Task: estimate the r2SCAN+U result for FeNbO4 in Pmma.
Answer: site magnetic moment (max.) 3.86 μ_B, saturation magnetisation μ_0M_s 0.00 T and energy change from FM to the most stable non-FM ordering -145 meV per magnetic atom

Q: What does r2SCAN+U give for Mo5O18WY6 in P21?
A: The site magnetic moment (max.) is 1.67 μ_B, the saturation magnetisation μ_0M_s is 0.00 T and the energy change from FM to the most stable non-FM ordering is -63 meV per magnetic atom.

Task: estimate the r2SCAN meta-GGA result for Ni25Pr4 in P6/mmm (remark: 4f moments left out).
Answer: site magnetic moment (max.) 0.87 μ_B, saturation magnetisation μ_0M_s 0.32 T, Fermi-level spin polarization magnitude 65 % and energy change from FM to the most stable non-FM ordering 14 meV per magnetic atom

Task: estimate the r2SCAN+U result for Cu2Mn3NiO8 in P4332.
Answer: site magnetic moment (max.) 2.95 μ_B, saturation magnetisation μ_0M_s 0.57 T and energy change from FM to the most stable non-FM ordering -19 meV per magnetic atom
As measured, CuNi0.5Mn1.5O4 (alloy, spinel) has a saturation moment per atom of 0.45 μB (4.2 K).

Task: estimate the r2SCAN meta-GGA result for BCr2O6V in Pna21.
Answer: site magnetic moment (max.) 2.31 μ_B, saturation magnetisation μ_0M_s 0.00 T and energy change from FM to the most stable non-FM ordering -38 meV per magnetic atom

Q: What does r2SCAN meta-GGA give for Co12Ni9Te4 in Pmm2 (remark: the magnetic order is undecided)?
A: The site magnetic moment (max.) is 2.07 μ_B, the saturation magnetisation μ_0M_s is 0.93 T, the Fermi-level spin polarization magnitude is 37 % and the energy change from FM to the most stable non-FM ordering is 1 meV per magnetic atom.

Q: What does r2SCAN meta-GGA give for Co4Cr2O16Sc3V3 in P2?
A: The site magnetic moment (max.) is 2.40 μ_B, the saturation magnetisation μ_0M_s is 0.00 T and the energy change from FM to the most stable non-FM ordering is -84 meV per magnetic atom.

Q: What does r2SCAN+U give for MgNi3O4 in P63mc?
A: The site magnetic moment (max.) is 1.68 μ_B, the saturation magnetisation μ_0M_s is 0.00 T and the energy change from FM to the most stable non-FM ordering is -52.4 meV per magnetic atom.